DFT results

LaCoSb2 (101) surface (space group P4/nmm), d_slab = 11.9 Å by DFT-HSE06 -> D(E) averaged from about 0.2 eV below to about 0.2 eV above EF 0.260 states/eV per atom, degree of spin polarisation around EF -8.72 %, maximum spin magnetic moment on a single atom 1.939 μ_B
PuCu2Si2 (space group I4/mmm) by WC (remark: not the ground state) -> calculated bandgap 0.0 eV
ordered Ta0.75Nb0.25P (space group Imm2), V_Nb^{×}, 32 atoms per supercell, pure elements as reference by r²SCAN+SOC (remark: doubtful: it includes the strain energy of another functional's geometry) -> energy of formation 4.8 eV
Zn3CdO8 (space group R-3) by DFT-PBEsol -> ρ_calc 5.860 g/cm3, average nearest-neighbor distance 1.706 Å, cell length a 7.028 Å, c lattice constant 8.677 Å, avg. distance from Zn to its 6 NNs 2.115 Å, avg. distance from Cd to its 6 NNs 2.267 Å
enargite (Cu3AsS4), Pt_As, 1 of 4 replaced by DFT-HSE06 -> ΔE_sub 1.6 eV
HfTaSi (space group P4/nmm), (100) surface, 11.3 Å film by HISS (remark: doubtful: it includes the strain energy of another functional's geometry) -> γ_surf 2.8 J m⁻²
Ge3N4 (space group I4_1/amd), Mn_Ge (6-fold site), 1 of 12 replaced by DFT-r2SCAN -> ΔE_sub -1.2 eV
Ag3Zn3Al (space group P63/m) by r²SCAN+SOC -> D(E) averaged from about 0.4 eV below to about 0.4 eV above EF 0.235 states/eV per atom
Pb6SSe2Te3 (space group P1), Sb_Te (site 2 of 3), 1 of 6 replaced by DFT-PBEsol (remark: doubtful) -> ΔE_sub 1.2 eV
SrPd2Sb (space group Pnma), (100) surface, 3.9 Å film by DFT-r2SCAN -> D(E) averaged from about 0.2 eV below to about 0.2 eV above EF 0.930 states/eV per atom
MoCuAl4 (101) surface (space group P4/mmm), d_slab = 13.5 Å by DFT-HSE06 (remark: doubtful: it includes the strain energy of another functional's geometry) -> γ_surf 0.8 J m⁻²
Ni4CuAuAl10 (space group C2) by DFT-PBEsol -> calculated bandgap 0.0 eV